β-Si3N4(0001) surface with 6.0 OH/nm² and 6.0 NH/nm², reaction O-H* + WF6 → O-WF5* + HF (first ligand exchange), 1.50 nm² cell | RPBE//r2SCAN+rVV10 (remark: not checked against measurements) | net energy change from isolated reactants to isolated products: 0.40 eV | reaction energy from separated reactants to separated products at the most favorable site found: 0.31 eV | net energy change for adsorption plus surface reaction, starting from separated reactants and excluding product desorption: 0.86 eV | desorption energy E_des of the gaseous product: -0.47 eV
dissociation of adsorbed SiCl3OCH(CH3)2 into adsorbed SiCl2OCH(CH3)2 and Cl on the Si/Ti-terminated Ti5Si3(0001) surface | optB88-vdW//rev-vdW-DF2 (remark: not checked against measurements; the program warned about an electronic state) | ΔE_rxn (species adsorbed separately): -2.25 eV